{"formula": "ordered Ba0.5Sr0.5ZrO3", "sg": "Pmm2", "case": "-1% uniaxial deformation along [100]", "xc": "HSE06@PBE", "computed band gap [eV]": 5.18}
{"formula": "LiTiO2", "sg": "I41/amd", "xc": "PBE", "computed band gap [eV]": 0.00}
{"formula": "stannite-type Cu2ZnSnS4", "case": "strained +1.5% in shear between [110] and [001]", "xc": "AM05", "remark": "doubtful: so small a gap may close between the k-points", "computed band gap [eV]": 0.08}
{"formula": "YScAlN3", "sg": "Imm2", "case": "+3.6% uniaxial strain along [001]", "xc": "r²SCAN", "computed band gap [eV]": 0.79}